formula & space group & functional & result \\
\hline
TiV$_{3}$Mo$_{3}$ & P$\bar{1}$ & r2SCAN meta-GGA & density of electronic states at ε$_{F}$ 0.99 per eV per atom \\
Na3FeH7 & P42/mnm & r2SCAN meta-GGA & avg. Bader vol. (Na) 9.4 Å^3; avg. Bader vol. (Fe) 10.9 Å^3; avg. Bader vol. (H) 9.8 Å^3 \\